First-principles data

We ran DFT-r2SCAN on Mn at the (11-21)[1-100] symmetric tilt grain boundary of hcp Ru (one solute atom per 0.84 nm²) (remark: not checked against measurements; the host has moments that may be an artifact) and found that its surface binding energy of the solute relative to a substitutional site in bulk Ru, negative for binding, at the most stable site on either fracture surface is -1.19 eV.

We ran DFT-r2SCAN on Al at the coincidence interface of Ru(0001) with Al-terminated α-Al2O3(0001) (one solute atom per 0.76 nm², matched at 3:1 surface cells, rotated by 30°, Al2O3 strained by -1.6% and -1.6%) (remark: not checked against measurements; an idealized interface, with no sites tried inside the Al2O3; the cell's two interfaces act on each other across the thin layer) and found that its E_seg,FS (solute, bulk Ru substitutional site to Ru fracture surface, negative if bound) is -1.08 eV.

When interfacial Zn at coincident Ru(0001)/3C-SiC(111) (Si-terminated) (one solute atom per 0.76 nm², matched at 4:3 surface cells, rotated by 30°, SiC strained by 1.4% and 1.4%) is calculated with DFT-r2SCAN (remark: not checked against measurements; an idealized interface, with no sites tried inside the SiC), the E_seg,FS (solute, bulk Ru substitutional site to Ru fracture surface, negative if bound) is -1.33 eV.

When the Ru(0001)/β-Si3N4(0001) CSL heterointerface containing Si (one solute atom per 1.58 nm², matched at 25:3 surface cells, rotated by 30°, Si3N4 strained by 2.6% and 2.6%) is calculated with DFT-r2SCAN (remark: not checked against measurements; an idealized interface, with no sites tried inside the Si3N4), the E_seg,FS (solute, bulk Ru substitutional site to Ru fracture surface, negative if bound) is -1.18 eV.

When tantalum at the coincidence-lattice interface of ruthenium (0001) with the titanium-terminated (111) face of TiN (one solute atom per 1.01 nm², matched at 16:13 surface cells, rotated by 13.9°, TiN strained by 0.3% and 0.3%) is calculated with DFT-r2SCAN (remark: not checked against measurements; an idealized interface, with no sites tried inside the TiN; the conductor would break within itself first), the E_seg,FS (solute, bulk Ru substitutional site to Ru fracture surface, negative if bound) is -0.54 eV.

We ran r2SCAN+rVV10 on W at the coincidence interface of Ru(0001) with two sheets of graphene (one solute atom per 0.82 nm², matched at 13:16 surface cells, rotated by 13.9°, graphene strained by -1% and -1%) (remark: not checked against measurements; an idealized interface, with no sites tried inside the graphene) and found that its free-surface segregation energy from a substitutional site in bulk Ru (negative if bound) (solute on the graphene fracture surface) is 7.97 eV.